First-principles data

Task: estimate the MS0 result for tetragonal Sc2HfIn (P4/mmm).
Answer: density of states within about 0.2 eV of the Fermi level 0.867 states/eV per atom and mean Fermi velocity 3.476 10⁵ m/s

Q: What does DFT-HSE06 give for orthorhombic Mg2AgAlS4 (Aem2)?
A: The volume is 22.1 Å³/atom.

Task: estimate the DFT-PBEsol result for trigonal Pt2Mg3 (P-3m1) (remark: without LO-TO splitting).
Answer: highest zone-center phonon frequency 311 cm-1

Task: estimate the optPBE-vdW result for orthorhombic PbZn2SnS4 (Pmmm) (lattice fixed to that of PbCd2SnS4).
Answer: density of states within about 0.2 eV of the Fermi level 0.222 states/eV per atom